HSE06 gives MgP2 (space group P2_1/c, monoclinic) a calculated Eg^dir of 1.50 eV and a bandgap calculated with spin–orbit coupling (SOC) of 1.47 eV.
HSE06 gives TlH3S2 (space group P-1, triclinic) a calculated Eg^dir of 3.02 eV, a bandgap calculated with spin–orbit coupling (SOC) of 2.81 eV and a calculated smallest direct gap including spin–orbit coupling (SOC) of 2.88 eV.
HSE06 predicts that Tl(IO3)3 (space group R-3) has a calculated Eg^dir of 3.62 eV, a bandgap calculated with spin–orbit coupling (SOC) of 3.56 eV and a calculated smallest direct gap including spin–orbit coupling (SOC) of 3.60 eV.
r2SCAN+rVV10 gives YTl4Cl7 (space group C2/m, monoclinic) a calculated Eg^dir of 3.58 eV and a bandgap calculated with spin–orbit coupling (SOC) of 3.17 eV.
HSE06 gives ordered CsSrSb0.5P0.5 (space group P4mm, tetragonal) a calculated Eg^dir of 1.99 eV, a bandgap calculated with spin–orbit coupling (SOC) of 1.86 eV and a calculated smallest direct gap including spin–orbit coupling (SOC) of 1.86 eV.
HSE06 gives USr2Tl3Se6 (space group C2/m, monoclinic) a calculated Eg^dir of 1.85 eV.
GW (G0W0 from HSE06) predicts that GaCaSrGeN (space group P2_1/m, monoclinic) has a calculated Eg^dir of 1.64 eV, a QP renormalization factor Z_VBM of 0.77, a quasiparticle weight at the conduction band minimum of 0.78, a bandgap calculated with spin–orbit coupling (SOC) of 0.82 eV and a calculated smallest direct gap including spin–orbit coupling (SOC) of 1.64 eV.
HSE06 gives Cr2Y2O7 (space group I4_1/a, tetragonal) a calculated Eg^dir of 2.26 eV.
HSE06 predicts that C10H20MnO12 (space group P-1, triclinic) has a calculated Eg^dir of 4.25 eV.
HSE06 gives C8H12O2 (space group P21/c) a calculated Eg^dir of 5.88 eV and a bandgap calculated with spin–orbit coupling (SOC) of 5.88 eV.
GW (G0W0 from r2SCAN) gives In3GaO6 (space group Ia-3) a calculated Eg^dir of 3.15 eV, a QP renormalization factor Z_VBM of 0.77, a quasiparticle weight at the conduction band minimum of 0.84, a bandgap calculated with spin–orbit coupling (SOC) of 3.07 eV and a calculated smallest direct gap including spin–orbit coupling (SOC) of 3.14 eV.
HSE06 predicts that Sn4GeS6 (space group Cc, monoclinic) has a calculated Eg^dir of 1.91 eV, a bandgap calculated with spin–orbit coupling (SOC) of 1.70 eV and a calculated smallest direct gap including spin–orbit coupling (SOC) of 1.87 eV.
HSE06 gives AcTlSeS (space group R3m, rhombohedral) a calculated Eg^dir of 2.61 eV, a bandgap calculated with spin–orbit coupling (SOC) of 2.46 eV and a calculated smallest direct gap including spin–orbit coupling (SOC) of 2.46 eV.
r2SCAN+rVV10 gives C14H10O5 (space group P-1) a calculated Eg^dir of 2.13 eV.
HSE06 gives Bi2CaS4 (space group Cmcm, orthorhombic) a calculated Eg^dir of 1.73 eV, a bandgap calculated with spin–orbit coupling (SOC) of 0.77 eV and a calculated smallest direct gap including spin–orbit coupling (SOC) of 0.79 eV.
HSE06 predicts that Cd3PrP3 (space group P6_3/mmc, hexagonal) (remark: 4f levels left out) has a calculated Eg^dir of 1.44 eV.
HSE06 predicts that Ta3O7F (space group Cmmm) has a calculated Eg^dir of 4.42 eV, a bandgap calculated with spin–orbit coupling (SOC) of 3.76 eV and a calculated smallest direct gap including spin–orbit coupling (SOC) of 4.40 eV.
HSE06 gives BaB2S4 (space group P2_1/c, monoclinic) a calculated Eg^dir of 3.66 eV and a bandgap calculated with spin–orbit coupling (SOC) of 3.66 eV.
HSE06 gives C10H11ClCuN4O (space group P-1) a calculated Eg^dir of 3.40 eV.
r²SCAN predicts that MoCaSrBaO6 (space group F-43m, cubic) has a calculated Eg^dir of 2.54 eV.
HSE06 gives InBa11Sb9 (space group Iba2, orthorhombic) a calculated Eg^dir of 1.35 eV, a bandgap calculated with spin–orbit coupling (SOC) of 1.13 eV and a calculated smallest direct gap including spin–orbit coupling (SOC) of 1.24 eV.
r2SCAN+rVV10 gives K2Hg2HfI6 (space group C2/m) a calculated Eg^dir of 1.92 eV and a bandgap calculated with spin–orbit coupling (SOC) of 1.73 eV.
HSE06 gives CoCu2TeO6 (space group C2/c, monoclinic) a calculated Eg^dir of 1.95 eV.
HSE06 predicts that In2HfS3 (space group P21/m) has a calculated Eg^dir of 0.69 eV, a bandgap calculated with spin–orbit coupling (SOC) of 0.11 eV and a calculated smallest direct gap including spin–orbit coupling (SOC) of 0.69 eV.